First-principles data

crystal & space group & functional & result \\
\hline
Ba$_2$CrO$_5$ & I4mm & r²SCAN & V$_{zz}$(Ba) -4.44 ×10²¹ V/m²; quadrupole asymmetry parameter for barium 0.51; modulus of the barium nuclear quadrupole coupling e²Qq/h 25.4 MHz; position of the highest-frequency peak in the barium NQR spectrum 13.2 MHz; V$_{zz}$(Cr) 6.02 ×10²¹ V/m²; quadrupole asymmetry parameter for chromium 0.00 \\
RaCe2Mn2O7 & I4/mmm & r2SCAN+U & V$_{zz}$(Ra) 23.6 ×10²¹ V/m²; quadrupole asymmetry parameter for radium 0.00; V$_{zz}$(Mn) 1.29 ×10²¹ V/m²; quadrupole asymmetry parameter for manganese 0.08; modulus of the manganese nuclear quadrupole coupling e²Qq/h 10.3 MHz; position of the highest-frequency peak in the manganese NQR spectrum 3.07 MHz \\
Pu$_4$C$_2$Br$_5$ & C2/m & r2SCAN+rVV10 & V$_{zz}$(C) -1.77 ×10²¹ V/m²; quadrupole asymmetry parameter for carbon 0.25 \\
CrCoRu$_2$ & P4/mmm & r²SCAN & V$_{zz}$(Cr) -0.08 ×10²¹ V/m²; quadrupole asymmetry parameter for chromium 0.00; modulus of the chromium nuclear quadrupole coupling e²Qq/h 0.303 MHz; position of the highest-frequency peak in the chromium NQR spectrum 0.152 MHz; V$_{zz}$(Co) 2.41 ×10²¹ V/m²; quadrupole asymmetry parameter for cobalt 0.00 \\
BaRu2Ga2B & P4/mmm & r²SCAN & V$_{zz}$(Ba) -15.1 ×10²¹ V/m²; quadrupole asymmetry parameter for barium 0.00; modulus of the barium nuclear quadrupole coupling e²Qq/h 85.9 MHz; position of the highest-frequency peak in the barium NQR spectrum 43.0 MHz; V$_{zz}$(Ru) 7.54 ×10²¹ V/m²; quadrupole asymmetry parameter for ruthenium 0.81 \\
potassium yttrium pyrophosphate & Cmcm & r²SCAN & V$_{zz}$(P) 6.09 ×10²¹ V/m²; quadrupole asymmetry parameter for phosphorus 0.03 \\
KFePuS$_3$ & P2$_1$/m & r2SCAN+rVV10 & V$_{zz}$(K) -0.87 ×10²¹ V/m²; quadrupole asymmetry parameter for potassium 0.20; modulus of the potassium nuclear quadrupole coupling e²Qq/h 1.27 MHz; position of the highest-frequency peak in the potassium NQR spectrum 0.639 MHz; V$_{zz}$(Fe) -6.40 ×10²¹ V/m²; quadrupole asymmetry parameter for iron 0.56 \\
RbSb$_2$ & C2/m & r2SCAN+rVV10 & V$_{zz}$(Rb) -3.46 ×10²¹ V/m²; quadrupole asymmetry parameter for rubidium 0.44; modulus of the rubidium nuclear quadrupole coupling e²Qq/h 11.2 MHz; position of the highest-frequency peak in the rubidium NQR spectrum 5.77 MHz \\
Ti6ZnBi & P-6m2 & r²SCAN & V$_{zz}$(Zn) 0.98 ×10²¹ V/m²; quadrupole asymmetry parameter for zinc 0.00; modulus of the zinc nuclear quadrupole coupling e²Qq/h 2.90 MHz; position of the highest-frequency peak in the zinc NQR spectrum 0.870 MHz; V$_{zz}$(Bi) 4.74 ×10²¹ V/m²; quadrupole asymmetry parameter for bismuth 0.00 \\
Y3MgNi8 & R3m & r²SCAN & V$_{zz}$(Mg) -0.07 ×10²¹ V/m²; quadrupole asymmetry parameter for magnesium 0.00; modulus of the magnesium nuclear quadrupole coupling e²Qq/h 0.329 MHz; position of the highest-frequency peak in the magnesium NQR spectrum 0.099 MHz \\
Ba2Zn4In3Ga & P-4m2 & r²SCAN & V$_{zz}$(Ba) 3.45 ×10²¹ V/m²; quadrupole asymmetry parameter for barium 0.16; modulus of the barium nuclear quadrupole coupling e²Qq/h 19.7 MHz; position of the highest-frequency peak in the barium NQR spectrum 9.88 MHz; V$_{zz}$(Ga) -4.83 ×10²¹ V/m²; quadrupole asymmetry parameter for gallium 0.00 \\
RbKFe4S6 & Amm2 & r²SCAN & V$_{zz}$(Rb) 0.89 ×10²¹ V/m²; quadrupole asymmetry parameter for rubidium 0.13; modulus of the rubidium nuclear quadrupole coupling e²Qq/h 2.86 MHz; position of the highest-frequency peak in the rubidium NQR spectrum 1.43 MHz; V$_{zz}$(K) 0.40 ×10²¹ V/m²; quadrupole asymmetry parameter for potassium 0.07 \\